Calculated properties

Formula  Space group  Theory  Unit-cell edge length a [Å]  Mass density [g/cm3]  Mean nearest-neighbour distance [Å]
Nb6AlAs  Pm-3, cubic  GGA-PBEsol  5.110  8.205  2.620